| Compound | Symmetry | System | Method | Remark | Result |
|---|---|---|---|---|---|
| BaLaAu2Zn2 | P-3m1 | Ga substituting for Zn, 1 in 8 | HSE | - | substitution energy -0.33 eV |
| La6SbAs5 | C2/m | - | PET-OMAD-S (machine-learned potential) | - | modulus of rigidity (Hill average) 21.17 GPa; polycrystalline Young's modulus (Hill) 57.03 GPa; maximum zone-centre vibrational frequency of the computational cell 159.6 cm^-1; polycrystalline Poisson's ratio ν (Hill average) 0.347; longitudinal sound velocity vl (polycrystalline) 3.825 km s⁻¹; vt (polycrystal) 1.853 km s⁻¹ |
| B2 AlCo | Pm-3m | - | AM05 | - | density of states within about 0.4 eV of the Fermi energy 0.480 states/eV per atom |
| Ca2Ag intermetallic | I4/mcm | (101)-oriented surface, film thickness 12.2 Å | HSEsol+SOC | doubtful | density of states within about 0.2 eV of the Fermi energy 0.655 states/eV per atom |
| HfNi3 | Pmmn | - | GGA-PBEsol | doubtful: the average over energy may be far from the value at the Fermi level itself, and can even change the other way | density of states within about 0.4 eV of the Fermi energy 0.641 states/eV per atom |
| HgZnAu4Ge2S8 | Pm | - | GGA-PBEsol | - | cell volume per atom 21.5 Å^3/atom |
| Zr9Mo4O3 | P63/mmc | - | GGA-PBEsol | - | elastic modulus C33 303.3 GPa; elastic modulus C44 63.94 GPa; polycrystalline Poisson's ratio ν (Hill average) 0.316 |
| Ba3Ge2Si2 | Immm | neutral native Ge interstitial (Ge_{i}), relative to the pure elements, supercell of 35 atoms | r²SCAN | doubtful: two programs disagree under PBEsol | formation energy 0.82 eV |